Simulation summary

At the B3LYP-D4/C-PCM with no outer waters level, [In(C2O4)2(H2O)2]− in water (distorted octahedral, singlet, ligand bound by 4 carboxyl O; ligand, in any protonation state: oxalate) shows a max. harmonic vib. freq. of 3801 1/cm.
At the B3LYP-D4/C-PCM with no outer waters level, aqueous-phase [TaBr(OH)4(H2O)] (distorted octahedral coordination, spin singlet) shows a max. harmonic vib. freq. of 3843 1/cm.
According to B3LYP-D4/C-PCM with no outer waters, [Mn(C2H7NO)(H2O)4]²⁺(aq) (octahedral, sextet, ligand bound by 1 alcohol OH and 1 amine N, protonated at coordinated alcohol O; ligand, in any protonation state: ethanolamine) has a max. harmonic vib. freq. of 3831 1/cm.
According to B3LYP-D4/C-PCM with no outer waters, aqueous [La(NO3)(H2O)7]²⁺ (square antiprismatic, singlet, ligand bound by 1 O; ligand, in any protonation state: nitrate) has a max. harmonic vib. freq. of 3839 1/cm.
According to B3LYP-D4/C-PCM with no outer waters, aqueous [NiI(H2O)5]⁺ (octahedral, triplet) has a max. harmonic vib. freq. of 3825 1/cm.
At the B3LYP-D4/C-PCM with no outer waters level, aqueous-phase [Cu(C2H7NO)(OH)] (linear, singlet, ligand bound by 1 amine N, protonated at alcohol O; ligand, in any protonation state: ethanolamine) shows a max. harmonic vib. freq. of 3801 1/cm.
At the B3LYP-D4/C-PCM with no outer waters level, the aqueous [Ag(S2O3)2]³⁻ ion (linear, singlet, ligand bound by 2 S; ligand, in any protonation state: thiosulfate) shows a max. harmonic vib. freq. of 1109 1/cm.
At the B3LYP-D4/C-PCM with no outer waters level, aqueous-phase [MnCl(OH)(H2O)4] (sextet state, octahedral geometry) (remark: a structure keeps a stray imaginary mode) shows a max. harmonic vib. freq. of 3831 1/cm.
According to B3LYP-D4/C-PCM with no outer waters, C2H4O3 dissolved in water (singlet, protonated at alcohol O and carboxyl O; ligand, in any protonation state: glycolate) has a max. harmonic vib. freq. of 3784 1/cm.
At the B3LYP-D4/C-PCM with no outer waters level, C6H18N4 dissolved in water (singlet; ligand, in any protonation state: triethylenetetramine) shows a max. harmonic vib. freq. of 3566 1/cm.
At the B3LYP-D4/C-PCM with no outer waters level, aqueous [AgCl3]²⁻ (trigonal planar, singlet) shows a max. harmonic vib. freq. of 191 1/cm.
At the B3LYP-D4/C-PCM with no outer waters level, Ni(CH3S)(H2O)5⁺ (aq) (octahedral, triplet, ligand bound by 1 thiol S; ligand, in any protonation state: methanethiolate) shows a max. harmonic vib. freq. of 3830 1/cm.
According to B3LYP-D4/C-PCM with no outer waters, [Ru(C5HF6O2)(H2O)4]²⁺(aq) (octahedral, doublet, ligand bound by 2 carbonyl O; ligand, in any protonation state: hexafluoroacetylacetonate) has a max. harmonic vib. freq. of 3779 1/cm.
At the B3LYP-D4/C-PCM with no outer waters level, aqueous-phase [Ru(C6H4O2)(H2O)4] (octahedral, singlet, ligand bound by 2 phenolic O; ligand, in any protonation state: catecholate) shows a max. harmonic vib. freq. of 3816 1/cm.
At the B3LYP-D4/C-PCM with no outer waters level, the SiO(C2H3NO2)(OH)2²⁻ ion in water solution (tetrahedral, singlet, ligand bound by 1 O on N; ligand, in any protonation state: acetohydroxamate) shows a max. harmonic vib. freq. of 3820 1/cm.
At the B3LYP-D4/C-PCM with no outer waters level, aqueous-phase [Ta(C6H4O2)2(OH)(H2O)2] (pentagonal bipyramidal, singlet, ligand bound by 4 phenolic O; ligand, in any protonation state: catecholate) shows a max. harmonic vib. freq. of 3807 1/cm.
According to B3LYP-D4/C-PCM with no outer waters, [Zn(NH2OH)2(H2O)4]²⁺(aq) (octahedral, singlet, ligand bound by 1 O on N and 1 amine N, protonated at O on N and amine N; ligand, in any protonation state: hydroxylamine) (remark: a structure keeps a stray imaginary mode) has a max. harmonic vib. freq. of 3825 1/cm.
At the B3LYP-D4/C-PCM with no outer waters level, aqueous-phase [NbO(OH)3(H2O)2] (distorted octahedral coordination, spin singlet) shows a max. harmonic vib. freq. of 3841 1/cm.
At the B3LYP-D4/C-PCM with no outer waters level, Ni(C6H8N3O2)(H2O)3⁺ (aq) (octahedral, triplet, ligand bound by 1 amine N, 1 carboxyl O and 1 ring N, protonated at ring N; ligand, in any protonation state: L-histidinate) shows a max. harmonic vib. freq. of 3828 1/cm.
At the B3LYP-D4/C-PCM with no outer waters level, aqueous [TiO(C3H2O4)(H2O)3] (distorted octahedral, singlet, ligand bound by 2 carboxyl O; ligand, in any protonation state: malonate) shows a max. harmonic vib. freq. of 3838 1/cm.
At the B3LYP-D4/C-PCM with no outer waters level, Fe(SO3)(H2O)5⁺ (aq) (octahedral, sextet, ligand bound by 1 O; ligand, in any protonation state: sulfite) shows a max. harmonic vib. freq. of 3816 1/cm.
According to B3LYP-D4/C-PCM with no outer waters, [Co(C6H4N3)(H2O)5]²⁺(aq) (octahedral, quintet, ligand bound by 1 ring N; ligand, in any protonation state: benzotriazole) (remark: a ligand is largely a radical, so the oxidation state is only formal) has a max. harmonic vib. freq. of 3827 1/cm.
At the B3LYP-D4/C-PCM with no outer waters level, [Ga(C2H4NO2)(H2O)4]²⁺(aq) (octahedral, singlet, ligand bound by 1 O on N and 1 carbonyl O, protonated at amide N; ligand, in any protonation state: acetohydroxamate) shows a max. harmonic vib. freq. of 3794 1/cm.
At the B3LYP-D4/C-PCM with no outer waters level, aqueous-phase [Ni(C4H4O4)(H2O)5] (octahedral, triplet, ligand bound by 1 carboxyl O; ligand, in any protonation state: succinate) shows a max. harmonic vib. freq. of 3827 1/cm.
At the B3LYP-D4/C-PCM with no outer waters level, aqueous [Ga(C2O4)2(H2O)2]⁻ (octahedral, singlet, ligand bound by 4 carboxyl O; ligand, in any protonation state: oxalate) shows a max. harmonic vib. freq. of 3799 1/cm.
According to B3LYP-D4/C-PCM with no outer waters, aqueous [TaOF2(OH)3]²⁻ (octahedral, singlet) has a max. harmonic vib. freq. of 3819 1/cm.
According to B3LYP-D4/C-PCM with no outer waters, aqueous-phase [Ru(C6H4O2)(OH)(H2O)3] (octahedral, doublet, ligand bound by 2 phenolic O; ligand, in any protonation state: catecholate) has a max. harmonic vib. freq. of 3806 1/cm.
At the B3LYP-D4/C-PCM with no outer waters level, aqueous-phase [Ba(C2O4)(H2O)8] (tricapped trigonal prismatic, singlet, ligand bound by 1 carboxyl O; ligand, in any protonation state: oxalate) shows a max. harmonic vib. freq. of 3849 1/cm.
According to B3LYP-D4/C-PCM with no outer waters, aqueous [NbO(C6H5O2)(OH)2(H2O)] (distorted octahedral, singlet, ligand bound by 1 phenolic O and 1 phenolic OH, protonated at coordinated phenolic O; ligand, in any protonation state: catecholate) has a max. harmonic vib. freq. of 3821 1/cm.
At the B3LYP-D4/C-PCM with no outer waters level, aqueous-phase [Cu(NH3)(OH)] (linear geom., spin mult. 1) shows a max. harmonic vib. freq. of 3798 1/cm.
According to B3LYP-D4/C-PCM with no outer waters, C2H6O2 dissolved in water (singlet, protonated at alcohol O ×2; ligand, in any protonation state: ethylene glycol) has a max. harmonic vib. freq. of 3777 1/cm.
According to B3LYP-D4/C-PCM with no outer waters, aqueous [In(C6H8N3O2)(H2O)3]²⁺ (octahedral, singlet, ligand bound by 1 amine N, 1 carboxyl O and 1 ring N, protonated at ring N; ligand, in any protonation state: L-histidinate) has a max. harmonic vib. freq. of 3795 1/cm.